DFT results

A surface Ir atom (bonded to 9 Ir, and to O of the adsorbate; 0.1 Å above the adsorbate-free surface's top heavy atom) beside intact adsorbed SiMe3(OMe) on uncovered (111) face of iridium (coverage = 0.98/nm2) was studied in r²SCAN on r²SCAN+rVV10 geometries, where its Bader charge of Ir (ground state) equals 0.09 e and its Bader charge of Ir (with the core hole, counting its charge) equals -0.07 e.